Simulation summary

Formula  System  Method  Remark  Total electron-impact ionization cross section at 50 eV [Å²]  Total electron-impact ionization cross section at 70 eV [Å²]  Total electron-impact ionization cross section at 100 eV [Å²]  Total electron-impact ionization cross section at 200 eV [Å²]  Total electron-impact ionization cross section at 500 eV [Å²]  Total electron-impact ionization cross section at 1000 eV [Å²]
gaseous Ta(NtBu)(NMe2)2  name: (tert-butylimido)bis(dimethylamido)tantalum  binary-encounter-Bethe (BEB) theory on G0W0 levels//ωB97X-D3(BJ)  not checked against measurements  36.5  38.2  36.8  28.9  16.8  10.1
gaseous In(NMe2)  name: (dimethylamido)indium  binary-encounter-Bethe (BEB) theory on G0W0 levels//ωB97X-D3(BJ)  not checked against measurements  13.2  13.8  13.4  10.7  6.41  3.93
gaseous AlMe(vinyl)  name: methyl(vinyl)aluminium  binary-encounter-Bethe (BEB) theory on G0W0 levels//ωB97X-D3(BJ)  not checked against measurements  12.1  12.3  11.6  8.74  4.95  2.96
gaseous Cr(CO)4(SMe2)  name: tetracarbonyl(dimethyl sulfide)chromium  binary-encounter-Bethe (BEB) theory on Hartree-Fock orbitals with an ωB97M-V threshold  not checked against measurements; its ionization threshold is unsure  20.8  22.9  23.2  19.5  12.0  7.45
gaseous Cr(CO)4(NMe3)  name: tetracarbonyl(trimethylamine)chromium  binary-encounter-Bethe (BEB) theory on Hartree-Fock orbitals with an ωB97M-V threshold  not checked against measurements; its ionization threshold is unsure  20.8  23.3  23.8  20.3  12.6  7.82
gaseous Co(MeCp)(C4H6)  name: (butadiene)(methylcyclopentadienyl)cobalt  binary-encounter-Bethe (BEB) theory on G0W0 levels//ωB97X-D3(BJ)  not checked against measurements  27.8  29.7  29.4  24.1  14.6  9.03
gaseous CuCp(NCMe)  name: (acetonitrile)(cyclopentadienyl)copper  binary-encounter-Bethe (BEB) theory on G0W0 levels//ωB97X-D3(BJ)  not checked against measurements  21.9  23.5  23.4  19.5  12.2  7.65